First-principles data

At the DFT (r2SCAN) level, the H-N pair (interstitial H and interstitial N) in Cu [Fm-3m] (108-site supercell, 3.57 Å apart, sharing 1 host neighbour, H beside 6 Cu, N beside 6 Cu) shows a change in relaxation volume upon pair formation of 0.2 Å^3, a largest shift in position of any host atom of 0.14 angstrom, a QTAIM atomic charge q(H) of -0.27 e, a minimum H-Cu distance of 1.68 angstrom, a QTAIM atomic charge q(N) of -1.21 e and a minimum N-Cu distance of 1.90 angstrom.